Calculated properties

Task: estimate the r2SCAN meta-GGA result for N on O's site next to Zn on In's site in bixbyite In2O3 (space group Ia-3) (charge -1, C1 symmetry).
Answer: mean N–In distance (defect N to 3 In neighbours) 2.141 Å and total spin magnetic moment 1 μ_B